Ti2GaC MAX phase (space group P63/mmc) was studied in DFT (r2SCAN), where its lowest antisite pair formation energy equals 4.50 eV.

MgZnS₂ (space group P4̄m2) was studied in hybrid DFT (HSE06), where its theoretical Eg (direct) equals 3.76 eV, its density equals 2.99 g/cm³ and its signed distance to the hull of all other phases (positive above) equals 22 meV/atom.